Simulation summary

Hf5Ge2Sb2 (Cmce) by r2SCAN → bulk modulus 122 GPa